Calculated properties

formula & symmetry & system & theory & result \\
\hline
15R-ZnS & - & uniaxially strained by +0.75% along [0001] & PET-OMat-S (machine-learned potential) & total energy per atom referenced to zero strain 0.424 meV/atom; uniaxial stress σ (positive in tension) 0.895 GPa \\
TaNb$_2$VN$_4$ & Pmm2, #25 & biaxial ε$_∥$ = +3%, (001) plane & DFT (PBEsol) & total energy per atom referenced to zero strain 41.19 meV/atom; average of the two in-plane principal stresses (tension taken as positive) 21.07 GPa \\
Te2SeSO8 & Cm & +1% uniaxial strain along [010] & DFT (PBEsol) & total energy per atom referenced to zero strain 0.912 meV/atom; uniaxial stress σ (positive in tension) 2.212 GPa \\
ZrTiGe$_2$O$_8$ & I$\bar{4}$, #82 & +2.4% biaxial strain in (001), no Poisson relaxation & rigid-ion Morse (force field) & total energy per atom referenced to zero strain 22.49 meV/atom; average of the two in-plane principal stresses (tension taken as positive) 13.28 GPa \\
K$_2$PbCl$_4$ & C2/m, #12 & biaxial ε$_∥$ = -0.8%, (001) plane & PET-OMAD-S (machine-learned potential) & total energy per atom referenced to zero strain 0.327 meV/atom; average of the two in-plane principal stresses (tension taken as positive) -0.213 GPa \\
FePdS$_2$ & P$\bar{6}$m2, #187 & uniaxially strained by -3% along [0001] & MACE-MPA-0 (machine-learned potential) & total energy per atom referenced to zero strain 11.20 meV/atom; uniaxial stress σ (positive in tension) -7.766 GPa \\
Se & C222$_1$, #20 & uniaxially strained by +1% along [100] & rev-vdW-DF2 & total energy per atom referenced to zero strain 0.286 meV/atom; uniaxial stress σ (positive in tension) 0.420 GPa \\
Ni$_2$Au$_3$CuSn$_6$ & P$\bar{3}$1m, #162 & biaxial ε$_∥$ = -0.5%, (0001) plane & MACE-MPA-0 (machine-learned potential) & total energy per atom referenced to zero strain 0.465 meV/atom; average of the two in-plane principal stresses (tension taken as positive) -0.723 GPa \\
SnS & P2$_1$/m, #11 & biaxial ε$_∥$ = +3%, (010) plane & DFT (r2SCAN) & total energy per atom referenced to zero strain 4.625 meV/atom; average of the two in-plane principal stresses (tension taken as positive) 0.928 GPa \\
AuIn & Pnma, #62 & uniaxially strained by +1.2% along [100] & MACE-MPA-0 (machine-learned potential) & total energy per atom referenced to zero strain 0.168 meV/atom; uniaxial stress σ (positive in tension) 0.204 GPa \\
double perovskite Ca$_3$WO$_6$ & - & uniaxially strained by +2.4% along [100] & CHGNet 0.3.0 (machine-learned potential) & total energy per atom referenced to zero strain 2.735 meV/atom; uniaxial stress σ (positive in tension) 2.749 GPa \\
InMgSb & R3m & -2.4% biaxial strain in the (0001) plane & PET-OMat-S (machine-learned potential) & total energy per atom referenced to zero strain 4.764 meV/atom; average of the two in-plane principal stresses (tension taken as positive) -1.120 GPa \\